Computed values

crystal; space group; method; result
YGaSe₃ (yttrium gallium selenide); Cmc2₁; a calculation of effective masses (r²SCAN on HSE06+D3's structure, without spin-orbit coupling); "smallest principal effective mass of holes 0.40 m0; hole effective mass in the heaviest direction 1.42 m0; splitting between the top two valence bands at the VBM 0.09 eV; smallest splitting between the lowest and next conduction bands near the conduction band minimum 0.12 eV; minimum splitting between the top two valence bands near the VBM 0.03 eV; absolute CBM offset between spin channels 0.00 eV"
chalcopyrite As₂GeMg; -; a calculation of effective masses (r²SCAN on HSE06's structure, without spin-orbit coupling); "smallest principal effective mass of holes 0.24 m0; hole effective mass in the heaviest direction 0.52 m0; splitting between the top two valence bands at the VBM 0.21 eV; smallest splitting between the lowest and next conduction bands near the conduction band minimum 0.37 eV; minimum splitting between the top two valence bands near the VBM 0.13 eV; r2SCAN mean effective mass m* of the heavier carrier type 0.38 m0"
AsO₄Tl; I4̄; a calculation of effective masses (r²SCAN on HSE06's structure, without spin-orbit coupling); "smallest principal effective mass of holes 7.27 m0; hole effective mass in the heaviest direction 10.21 m0; splitting between the top two valence bands at the VBM 0.38 eV; smallest r2SCAN-calculated vertical energy difference between the electron band and the next band near the CB edge 5.00 eV; minimum splitting between the top two valence bands near the VBM 0.05 eV"
N₂S₃Sn₂Th₂; R3̄m; a calculation of effective masses (r²SCAN on HSE06's structure, without spin-orbit coupling); "smallest principal effective mass of holes 0.38 m0; hole effective mass in the heaviest direction 0.38 m0; splitting between the top two valence bands at the VBM 1.89 eV; smallest splitting between the lowest and next conduction bands near the conduction band minimum 0.37 eV; minimum splitting between the top two valence bands near the VBM 1.54 eV"
O₆Sb₂Sr; R32; a calculation of effective masses (r²SCAN on HSE06's structure, without spin-orbit coupling); "smallest principal effective mass of holes 1.94 m0; hole effective mass in the heaviest direction 2.14 m0; splitting between the top two valence bands at the VBM 0.93 eV; smallest splitting between the lowest and next conduction bands near the conduction band minimum 5.00 eV; minimum splitting between the top two valence bands near the VBM 0.00 eV"
BaSrO₂ (barium strontium oxide); Fd3̄m; a calculation of effective masses (r²SCAN on HSE06's structure, without spin-orbit coupling); "smallest principal effective mass of holes 2.02 m0; hole effective mass in the heaviest direction 2.02 m0; splitting between the top two valence bands at the VBM 0.00 eV; smallest splitting between the lowest and next conduction bands near the conduction band minimum 0.21 eV; minimum splitting between the top two valence bands near the VBM 0.00 eV; absolute CBM offset between spin channels 0.00 eV"
Cl₆Hg₃Se₂Zr; P2₁/c; a calculation of effective masses (r²SCAN on HSE06+D3's structure, without spin-orbit coupling); "smallest principal effective mass of holes 1.29 m0; hole effective mass in the heaviest direction 7.83 m0; splitting between the top two valence bands at the VBM 0.06 eV; smallest splitting between the lowest and next conduction bands near the conduction band minimum 0.00 eV; minimum splitting between the top two valence bands near the VBM 0.00 eV; absolute CBM offset between spin channels 0.00 eV"
LiZn₂GaO₄ (lithium zinc gallium oxide); I4̄2m; a calculation of effective masses (r²SCAN on HSE06's structure, without spin-orbit coupling); "smallest principal effective mass of holes 1.70 m0; hole effective mass in the heaviest direction 2.14 m0; splitting between the top two valence bands at the VBM 0.00 eV; smallest splitting between the lowest and next conduction bands near the conduction band minimum 3.87 eV; minimum splitting between the top two valence bands near the VBM 0.00 eV"